gaseous CF3CH2CH3, name: 1,1,1-trifluoropropane
functional: ωB97M-V without VV10//ωB97X-D3(BJ)
permanent dipole moment: 2.45 D
α_iso (static, electronic): 6.21 Å³

single gas-phase pair of neutral S and Xe atoms, lowest-lying state found, taken as positive with the positive pole at Xe
functional: scalar-relativistic r2SCAN
μ(R = 0.25 Å): 4.75 D
μ(R = 0.3 Å): 0.59 D
μ(R = 0.35 Å): -3.85 D
μ(R = 0.4 Å): -3.76 D
μ(R = 0.45 Å): -3.51 D
μ(R = 0.5 Å): -2.93 D

gaseous Cu(hfac)2(AsH3), hfac: hexafluoroacetylacetonato
functional: PBE0-D3(BJ)
permanent dipole moment: 1.65 D
orbital energy of the HOMO: -7.97 eV
calculated HOMO-LUMO energy gap: 4.73 eV
ZPE correction to the electronic energy: 415.8 kJ/mol
S°_298: 828 J/(mol K)
ω of the strongest IR band (harmonic): 1240 1/cm

gaseous Ru(dmp)2, dmp: 3-dimethylaminopropyl
functional: PBE0-D3(BJ)
permanent dipole moment: 0.68 D
orbital energy of the HOMO: -3.90 eV
calculated HOMO-LUMO energy gap: 3.67 eV
ZPE correction to the electronic energy: 881.7 kJ/mol
S°_298: 505 J/(mol K)
ω of the strongest IR band (harmonic): 2999 1/cm

gaseous Cu(hfac)(C2H4), hfac: hexafluoroacetylacetonato
functional: PBE0-D3(BJ)
permanent dipole moment: 3.39 D
orbital energy of the HOMO: -7.54 eV
calculated HOMO-LUMO energy gap: 5.09 eV
ZPE correction to the electronic energy: 318.8 kJ/mol
S°_298: 532 J/(mol K)
ω of the strongest IR band (harmonic): 1195 1/cm

gaseous Mo(NtBu)2(NH2)2, name: diamidobis(tert-butylimido)molybdenum
functional: ωB97M-V without VV10//ωB97X-D3(BJ)
permanent dipole moment: 1.03 D

gaseous B(SH)2, name: bis(sulfanyl)boron
functional: ωB97M-V without VV10//ωB97X-D3(BJ)
permanent dipole moment: 0.87 D

single gas-phase pair of neutral Al and Sc atoms, lowest-lying state found, taken as positive with the positive pole at Sc
functional: scalar-relativistic r2SCAN
μ(R = 1.6 Å): 5.81 D
μ(R = 1.8 Å): 1.38 D
μ(R = 2 Å): 2.07 D
μ(R = 2.2 Å): 3.06 D
μ(R = 2.4 Å): 1.51 D